HSE06 (partly with r2SCAN force constants) + T-matrix and Boltzmann transport run on 4H-silicon carbide, Cl substitutional on C, 4H phase, 1×10²⁰ cm⁻³ defects on C h sites, charge state +3, without free-carrier scattering, orientationally averaged (remark: the same calculation in r2SCAN missed its lab check on dopants that give free carriers; the defect's scattering is probably a little low; from a small supercell, whose images affect the defect strongly) finished: reduction of the lattice thermal conductivity at 300 K = 49 %, added thermal resistivity at 300 K = 2.1 m K/kW